{"compound": "Ag₂Na₂Br₃I", "space_group": "P4/mmm", "method": "SG4", "hole mass (harmonic mean over directions) [m_e]": 0.429, "shear modulus (Hill average) [GPa]": 11.20, "Young's modulus (Hill average) [GPa]": 30.02, "highest zone-centre vibration of the computed cell [cm⁻¹]": 203.2, "Poisson's ratio (Hill average)": 0.340, "longitudinal speed of sound in a polycrystal [km/s]": 3.008}
{"compound": "Pt₂ZrHfS₆Se₂", "space_group": "Cm", "method": "r2SCAN+D3(BJ)", "remark": "doubtful", "hole mass (harmonic mean over directions) [m_e]": 1.157}
{"compound": "SnCsO₆I", "space_group": "P312", "method": "r²SCAN", "hole mass (harmonic mean over directions) [m_e]": 3.523}
{"compound": "TlCaSbBr₂Cl₄", "space_group": "C2", "method": "GGA-PBEsol", "hole mass (harmonic mean over directions) [m_e]": 1.573, "shear modulus (Hill average) [GPa]": 5.28, "Young's modulus (Hill average) [GPa]": 14.26, "highest zone-centre vibration of the computed cell [cm⁻¹]": 236.9, "energy of mixing from CaTlSbCl6 and CaTlSbBr6 in the P312 structure [meV/atom]": -0.106, "Poisson's ratio (Hill average)": 0.351}
{"compound": "LaSb2O4Br", "space_group": "P4/mmm", "method": "HLE17", "hole mass (harmonic mean over directions) [m_e]": 0.973}
{"compound": "SnIn₂ZnO₆", "space_group": "R3̄", "method": "r²SCAN", "hole mass (harmonic mean over directions) [m_e]": 1.559}
{"compound": "InGaAl2Sb4", "space_group": "P-4m2", "method": "r²SCAN", "hole mass (harmonic mean over directions) [m_e]": 0.128}
{"compound": "BeCaSi₂N₄", "space_group": "I4̄", "method": "HLE17", "hole mass (harmonic mean over directions) [m_e]": 4.308}
{"compound": "PbLiNaGeS₄", "space_group": "I4̄", "method": "GGA-PBEsol", "hole mass (harmonic mean over directions) [m_e]": 0.676, "highest zone-centre vibration of the computed cell [cm⁻¹]": 413.5}
{"compound": "Tl₃La₃Se₂STe₃", "space_group": "Cm", "method": "MS0", "hole mass (harmonic mean over directions) [m_e]": 0.336, "energy of mixing from LaTlSeTe and LaTlSTe in the R3m structure [meV/atom]": -0.101}
{"compound": "Al₂Ga₃InP₂As₄", "space_group": "P1", "method": "GGA-PBEsol", "hole mass (harmonic mean over directions) [m_e]": 0.171, "shear modulus (Hill average) [GPa]": 40.84, "Young's modulus (Hill average) [GPa]": 103.1, "highest zone-centre vibration of the computed cell [cm⁻¹]": 421.7, "energy of mixing from Ga2AlPAs2 and In2AlPAs2 in the Cm structure [meV/atom]": 8.262, "Poisson's ratio (Hill average)": 0.262}
{"compound": "Hg₃Cd₄MgTe₈", "space_group": "P3m1", "method": "r²SCAN", "hole mass (harmonic mean over directions) [m_e]": 0.163}
{"compound": "Sr3As2", "space_group": "P-3m1", "method": "GGA-PBEsol", "hole mass (harmonic mean over directions) [m_e]": 0.255, "shear modulus (Hill average) [GPa]": 17.51, "Young's modulus (Hill average) [GPa]": 45.22, "elastic constant C11 [GPa]": 67.75, "elastic constant C12 [GPa]": 30.94}
{"compound": "Al₄N₃P", "space_group": "Cm", "method": "HISS", "hole mass (harmonic mean over directions) [m_e]": 0.389}
{"compound": "Sr₃BaSbBr₅", "space_group": "Imm2", "method": "GGA-PBEsol", "hole mass (harmonic mean over directions) [m_e]": 0.527, "shear modulus (Hill average) [GPa]": 12.58, "Young's modulus (Hill average) [GPa]": 32.20, "highest zone-centre vibration of the computed cell [cm⁻¹]": 148.0, "Poisson's ratio (Hill average)": 0.280, "longitudinal speed of sound in a polycrystal [km/s]": 3.119}
{"compound": "Ga₂MgSe₂Te₂", "space_group": "P1", "method": "r²SCAN", "remark": "doubtful", "hole mass (harmonic mean over directions) [m_e]": 0.423}
{"compound": "barium thiosilicate", "space_group": "P2₁/m", "method": "MVS", "remark": "doubtful", "hole mass (harmonic mean over directions) [m_e]": 0.886}
{"compound": "Cd3MgSTe3", "space_group": "R3m", "method": "r²SCAN", "hole mass (harmonic mean over directions) [m_e]": 0.273}
{"compound": "Zn₂CdMgTe₄", "space_group": "Amm2", "method": "LDA", "hole mass (harmonic mean over directions) [m_e]": 0.223}
{"compound": "Na₂RbP", "space_group": "Fm3̄m", "method": "GGA-PBEsol", "hole mass (harmonic mean over directions) [m_e]": 0.272, "shear modulus (Hill average) [GPa]": 10.80, "Young's modulus (Hill average) [GPa]": 28.16, "elastic constant C11 [GPa]": 43.59, "elastic constant C12 [GPa]": 14.11}
{"compound": "InAgSiTe₄", "space_group": "I4̄", "method": "r²SCAN", "hole mass (harmonic mean over directions) [m_e]": 0.343}
{"compound": "AlScTe₃", "space_group": "P2₁/m", "method": "r²SCAN", "remark": "doubtful", "hole mass (harmonic mean over directions) [m_e]": 1.054}
{"compound": "BeRbAs", "space_group": "P6̄m2", "method": "mTASK", "remark": "doubtful", "hole mass (harmonic mean over directions) [m_e]": 0.360}
{"compound": "Mg₂BaS₃", "space_group": "P3̄m1", "method": "GGA-PBEsol", "hole mass (harmonic mean over directions) [m_e]": 0.447, "shear modulus (Hill average) [GPa]": 33.78, "Young's modulus (Hill average) [GPa]": 86.00, "elastic constant C11 [GPa]": 97.42, "elastic constant C12 [GPa]": 42.98}
{"compound": "MgCdO2", "space_group": "Pmmn", "method": "r²SCAN", "hole mass (harmonic mean over directions) [m_e]": 1.286, "energy relative to the R-3m structure [meV/atom]": 11.98}
{"compound": "CsKAg2Te2", "space_group": "P-3m1", "method": "TM", "hole mass (harmonic mean over directions) [m_e]": 0.170}
{"compound": "lutetium niobate", "space_group": "Cmc2₁", "method": "LDA", "hole mass (harmonic mean over directions) [m_e]": 1.847}
{"compound": "Sc2O2BrI", "space_group": "P4mm", "method": "MS1", "hole mass (harmonic mean over directions) [m_e]": 0.583}
{"compound": "AlScY₄N₆", "space_group": "C2/m", "method": "AM05", "remark": "doubtful: the gap is so narrow that the bands may be inverted", "hole mass (harmonic mean over directions) [m_e]": 0.391}
{"compound": "PbAgTeF", "space_group": "P4/nmm", "method": "LDA", "hole mass (harmonic mean over directions) [m_e]": 0.292}
{"compound": "NaCsH₄N₂", "space_group": "Pm", "method": "GGA-PBEsol", "remark": "doubtful", "hole mass (harmonic mean over directions) [m_e]": 1.163}
{"compound": "Al₄InAsSb₄", "space_group": "R3m", "method": "r²SCAN", "hole mass (harmonic mean over directions) [m_e]": 0.179}